Q: What does PBEsol ΔSCF on r²SCAN+rVV10 geometries give for a surface Al atom (bonded to F and 3 O; 1.6 Å below the adsorbate-free surface's top heavy atom) beside intact adsorbed NH3 on amorphous Al₂O₃ surface at a coverage of 7.2 F atoms per nm² (adsorption density 0.90 nm⁻²) (remark: its lab check passed, but had no case like this; one small patch, and a learned potential made the glass; the surface is metastable, as it has a lower form; a bond of the surface opens)?
A: The EB(Al 2p3/2) − EB(substrate Al 2p3/2) is -0.09 eV.